First-principles data

CuO (space group P42/mmc), neutral O vacancy (V_O) / r²SCAN / total magnetic moment change ΔM upon vacancy formation: 2 μB
Ag2BeSiO4 (space group I-4) / r²SCAN / bulk modulus K: 141 GPa
Sc2Cd3Si (space group Pmc21) / r²SCAN / net magnetization: 0.00 μB per atom
Sn2Te5 (100) surface (space group C2/m) / r²SCAN / surface formation energy: 0.08 J/m2
Mg3Ti9O20 (space group Cm) / GGA-PBEsol / shear modulus: 71 GPa / E: 186 GPa
defect chalcopyrite ZnAl2Te4 / HSE06+D3 / net magnetization: 0.00 μB per atom
ZnGaAlO4 (space group Imma) / HSE06 / calculated lowest direct bandgap: 5.18 eV / bandgap calculated with spin–orbit coupling (SOC): 5.10 eV
Zr6O2N (space group Pnnm), (011) surface / r²SCAN / F adsorption energy (r2SCAN): -2.805 eV
MgHg2Se2S (space group Cmc21) / r2SCAN+rVV10 / heat of formation: -0.65 eV atom⁻¹
rocksalt ZrB (211) surface / r²SCAN / electron work function: 3.66 eV [lab value: ZrB (Fm-3m): work function = 4.48 eV (Richardson work function, thermionic emission)]
V20Si4C7As (space group Cmm2) / r²SCAN / bulk modulus K: 240 GPa
CdSiN2 (space group Pna21) / HSE06 with spin-orbit coupling where it matters, over all directions / average electron effective mass: 0.35 m₀
HfTeO5 (space group C2/c) / r²SCAN / atomic volume: 12.5 Å3/atom
Cu2MgIn2S5 (space group C2221) / HSE06 / calculated lowest direct bandgap: 1.58 eV / bandgap calculated with spin–orbit coupling (SOC): 1.57 eV
AgIrTe4 (space group P2/m) / r²SCAN / heat of formation: -0.20 eV atom⁻¹
CsCu4Se3 (space group P4/mmm), (001) surface / r²SCAN / surface formation energy: 0.30 J/m2
BaMgSn2 (space group Pnma) / r²SCAN / shear modulus: 23 GPa / E: 56 GPa
La3NbO7 (space group Cmcm) / HSE06 / heat of formation: -3.41 eV atom⁻¹
Gd2Te3 (space group P-4m2) / HSE06 / calculated lowest direct bandgap: 0.68 eV
CeMgGa3 (space group I-4m2) / r2SCAN+rVV10 / heat of formation: -0.51 eV atom⁻¹
CuAu-type In0.5Ga0.5As, Cr-for-Ga substitution (Cr_Ga) / the study of a defect (r2SCAN+rVV10, against HSE06's band edges) / defect formation energy E_f (E_F at midgap, most favorable chemical potentials): 1.17 eV
ScPd2In2 (space group P-3m1) / r²SCAN / heat of formation: -0.74 eV atom⁻¹
Y3C2 (space group P-3m1) / r2SCAN+rVV10 / bulk modulus K: 58 GPa
Sr6YIn(BO3)6 (space group R-3) / HSE06 / calculated E_g: 5.99 eV
Na3GdI2Br4 (space group P21/c) / r²SCAN / shear modulus: 9 GPa / E: 22 GPa
Y5Au2Si2 (100) surface (space group Cmce) / r²SCAN / surface formation energy: 1.15 J/m2
NbGa15Bi8P8 (space group C2) / r2SCAN+rVV10 / atomic volume: 25.2 Å3/atom
Mg2SnS4 (space group Pnma), S vacancy (V_S) / r2SCAN, against HSE06's band edges / donor energy level below the bottom of the conduction band: 2.39 eV / depth of the defect's deepest level from the nearer band edge: 0.85 eV
AgVI3 (space group R-3) / r2SCAN+U+rVV10 / heat of formation: -0.55 eV atom⁻¹
BaPt3Ga2 (space group P6/mmm) / r²SCAN / net magnetization: 0.00 μB per atom
ordered Hf2.5Zr0.5N2 (11-2) surface (space group C2/m) / the study of adsorption in HSE06 (starting from r2SCAN's structures) / energy of oxygen adsorption with the Heyd–Scuseria–Ernzerhof (HSE06) functional: -2.67 eV
Ag2HgGeTe4 (space group I-4) / r²SCAN / density: 6.42 g cm⁻³ / formation energy ΔE_cp relative to the most competing phases: -12 meV per atom / cohesive energy E_c: 2.52 eV atom⁻¹